Crystal, Symmetry, Case, Theory, Remark, Result
Hf3TiN (hafnium titanium nitride), C2/m, (001)-oriented surface, r²SCAN, -, γ_surf 1.9 J m-2
CoGaTaS5 (cobalt gallium tantalum sulfide), P6_3mc, -, r²SCAN+rVV10, -, magnetization M 0.0 μB/atom
Mn2Co12P7 (manganese cobalt phosphide), P2_1/m, -, r²SCAN, -, maximum local magnetic moment 3.91 μB; μ_0M 0.64 T; Fermi-level spin polarization magnitude 28 %; energetic preference for ferromagnetism over the lowest-lying alternative ordering 25 meV per magnetic atom
Gd3TiO6 (gadolinium titanium oxide), R3, -, r²SCAN+U, -, magnetization M 0.0 μB/atom
Ge2MoS7, P2, -, r²SCAN, -, theoretical density 3.20 g/cc; decomposition energy (negative if stable) 37 meV per atom; cohesion energy 3.90 eV atom⁻¹
Sr3CoNbN4 (strontium cobalt niobium nitride), P-1, -, r²SCAN, -, theoretical density 4.74 g/cc; decomposition energy (negative if stable) 47 meV per atom; cohesion energy 4.98 eV atom⁻¹
Zn3TeO6, Pna2_1, -, r²SCAN, -, theoretical bandgap 1.9 eV
Mn2Cu intermetallic, I4/mmm, -, r²SCAN, -, E_form -0.1 eV atom⁻¹
Mg3ZrO5 (magnesium zirconium oxide), Pc, -, r²SCAN+rVV10, -, theoretical bandgap 4.4 eV
VCrNi2 intermetallic, I-4m2, "double counting: fixed, bands: pbesol, kelvin: 600", PBEsol+DMFT at 600 K with a fixed double counting, -, "magnetic-ion character at the poorer band edge in DMFT, set to 0 if gapless or if a wide band determines the gap 0.00 %"
PdAgGa2 intermetallic, Amm2, -, r²SCAN, -, magnetization M 0.0 μB/atom
LiAgVO4 (lithium silver vanadium oxide), Imma, -, r²SCAN, the magnetic order is undecided, maximum local magnetic moment 0.46 μB; μ_0M 0.14 T; energetic preference for ferromagnetism over the lowest-lying alternative ordering 1 meV per magnetic atom